First-principles data

crystal; space group; case; functional; formation energy [eV]
Y3RhPd2In2Sn; Cm, no. 8; neutral antisite tin on the indium sublattice, 27 atoms per supercell, pure elements as reference; PET-MAD-S 1.6 (machine-learned potential); -0.39